4H-SiC, zinc substituting for carbon (ZnC), 4H, hexagonal C site, charge state -1, 1 unpaired electron, defect concentration 1×10²⁰ cm⁻³, free-carrier scattering neglected by PBEsol (partly with r2SCAN force constants) + T-matrix and Boltzmann transport (remark: the same calculation in r2SCAN missed its lab check on dopants that give free carriers; the defect's scattering is probably a little low; leaves out scattering by the defect's spin or reorientation; rough, as its electronic state depends on the k-points; sensitive to a small gap between the defect's levels) -> mean phonon-defect scattering rate from the force-constant change alone (2 THz) 3.4 ns⁻¹, mean phonon-defect scattering rate from the force-constant change alone (3 THz) 29 ns⁻¹, mean phonon-defect scattering rate from the force-constant change alone (4 THz) 180 ns⁻¹, mean phonon-defect scattering rate from the force-constant change alone (6 THz) 270 ns⁻¹, mean phonon-defect scattering rate from the force-constant change alone (8 THz) 210 ns⁻¹, mean phonon-defect scattering rate from the force-constant change alone (12 THz) 150 ns⁻¹
monoclinic Ga2O3, antimony substituting for gallium (SbGa), Ga_oct site, charge state +2, n_def = 1 × 10²⁰ cm⁻³, scattering by free carriers not included by HSE06 (partly with r2SCAN force constants) + T-matrix and Boltzmann transport (remark: the same calculation in r2SCAN missed its lab check on dopants that give free carriers; the defect's scattering is probably a little low) -> mean phonon-defect scattering rate from the force-constant change alone (1.5 THz) 0.80 ns⁻¹, mean phonon-defect scattering rate from the force-constant change alone (2 THz) 5.4 ns⁻¹, mean phonon-defect scattering rate from the force-constant change alone (3 THz) 23 ns⁻¹, mean phonon-defect scattering rate from the force-constant change alone (4 THz) 51 ns⁻¹, mean phonon-defect scattering rate from the force-constant change alone (6 THz) 58 ns⁻¹
sapphire (Al2O3), copper substituting for aluminum (CuAl), 1×10^20 uncharged defects per cm³, each with 2 unpaired electrons by PBEsol (partly with r2SCAN force constants) + T-matrix and Boltzmann transport (remark: the same calculation in r2SCAN missed its lab check; leaves out scattering by the defect's spin or reorientation) -> mean phonon-defect scattering rate from the force-constant change alone (2 THz) 0.063 ns⁻¹, mean phonon-defect scattering rate from the force-constant change alone (3 THz) 0.33 ns⁻¹, mean phonon-defect scattering rate from the force-constant change alone (4 THz) 1.1 ns⁻¹, mean phonon-defect scattering rate from the force-constant change alone (6 THz) 8.6 ns⁻¹, mean phonon-defect scattering rate from the force-constant change alone (8 THz) 19 ns⁻¹, mean phonon-defect scattering rate from the force-constant change alone (12 THz) 38 ns⁻¹
C (Fd-3m), interstitial H, neutral, 1 unpaired electron, 1e20 defects/cm³ by r2SCAN + T-matrix and Boltzmann transport (remark: this method missed its lab check; leaves out scattering by the defect's spin or reorientation) -> mean phonon-defect scattering rate from the force-constant change alone (4 THz) 0.060 ns⁻¹, mean phonon-defect scattering rate from the force-constant change alone (6 THz) 0.33 ns⁻¹, mean phonon-defect scattering rate from the force-constant change alone (8 THz) 1.2 ns⁻¹, mean phonon-defect scattering rate from the force-constant change alone (12 THz) 9.9 ns⁻¹, mean phonon-defect scattering rate from the force-constant change alone (16 THz) 71 ns⁻¹, mean phonon-defect scattering rate from the force-constant change alone (24 THz) 52 ns⁻¹